rhombohedral AlCo3Sc2 [R-3m]; SevenNet-l3i5 (machine-learned potential); ΔEf: -0.46 eV/atom
α-O4SnW, +1.5% shear strain between [001] and [100]; DFT-PBEsol; calculated band gap: 0.87 eV [experiment: unstrained O4SnW (α, orthorhombic, Pnna): band gap = 1.7 eV]
Zr3Ta3In2 [I4mm]; DFT-PBEsol; C33: 149.8 GPa; C44: 76.23 GPa; ν (Hill average): 0.316; vL (polycrystal): 4.303 km/s; transverse wave speed cT in a polycrystalline solid: 2.232 km/s; Debye temperature from elastic constants: 274.1 K
tetragonal AgAlCu2Te4 [I-42m]; DFT-HSE06; ΔEf: -0.24 eV/atom